At the HSE06 level, a neutral N vacancy (site 1 of 8) in InGaAl2N4 [Pm] (32-atom cell) (remark: doubtful: the moment doesn't fit the electron count, so bands are partly filled on this k-mesh) shows a calculated widest gap near the Fermi level of 2.551 eV, a calculated gap between filled and empty levels of 0.000 eV, a net spin moment of the cell of 0.750 μB and a largest spin moment on one atom of 0.039 μB.

In the lab, TaN (phase not stated) shows a formation enthalpy of -58.2 kcal/mol (298 K). At the PET-MAD-S 1.6 (machine-learned potential) level, tetragonal TaN [#109] shows an energy of formation of -1.31 eV/atom.

At the LDA level, a (100) slab of In3Au (about 10 Å thick) shows a work function of 4.05 eV.

According to r2SCAN+rVV10, a neutral Sb vacancy in Cu3SbSe4 [P-43m] (32-atom cell) has a density of states within about 0.4 eV of the Fermi level of 0.586 states/eV per atom.

At the PET-MAD-S 1.6 (machine-learned potential) level, the (010) surface plane of roterbärite (BiPdCuSe3) (11.9 Å film) shows a surface energy of 0.55 J/m2.

At the r2SCAN+SOC level, a hexagonal InPt2Ca(10-10) slab [#194] (11.8 Å film) shows a calculated band gap of 0.00 eV.

According to PBEsol, a tetragonal In5Y4Ba(110) slab [#123] (5.3 Å film) has a work function of 3.27 eV.

According to r2SCAN+D3(BJ), a tetragonal PdYAs2(100) slab [#129] (12.0 Å film) has a density of states within about 0.2 eV of the Fermi level of 0.558 states/eV per atom.

According to HSE06, S substituting for P (site 1 of 4) in In2PAs [R3m] (1 in 12) has a calculated widest gap near the Fermi level of 0.359 eV and a calculated gap between filled and empty levels of 0.000 eV.

According to PET-OMat-S (machine-learned potential), hexagonal Rh3Y2Si [#194] has a shear modulus (Hill average) of 52.44 GPa, a Young's modulus (Hill average) of 139.3 GPa, an elastic constant C11 of 224.8 GPa, an elastic constant C12 of 69.21 GPa, an elastic constant C13 of 99.30 GPa and an elastic constant C33 of 232.3 GPa.

At the HSE12s level, BaBi3 [Pm-3m] (remark: doubtful) shows a mean Fermi velocity of 7.808 10⁵ m/s.

At the r²SCAN level, a (100) slab of TaTiSi (about 11 Å thick (on the ordered crystal's own axes), with Zr for the outermost Ti) shows a calculated band gap of 0.00 eV.

At the HSE06 level, a tetragonal Au2Sr4N(100) slab [#139] (7.6 Å film) (remark: doubtful: it includes the strain energy of another functional's geometry) shows a surface energy of 0.46 J/m2.

According to DD-RSH-CAM, a neutral N vacancy (site 5 of 5) in monoclinic Al4GaN5 [#8] (50-atom cell) has a calculated widest gap near the Fermi level of 3.018 eV, a calculated gap between filled and empty levels of 1.148 eV, a net spin moment of the cell of 1 μB and a largest spin moment on one atom of 0.052 μB.

According to mBEEF, a neutral Ta vacancy (site 2 of 3) in rhombohedral VTiTa3C5 [#160] (40-atom cell, from the pure elements) (remark: doubtful: it includes the strain energy of another functional's geometry) has a defect formation energy of 5.37 eV.

At the v2-sregTM level, a tetragonal In3PtBa(100) slab [#107] (4.8 Å film) shows a calculated band gap of 0.00 eV.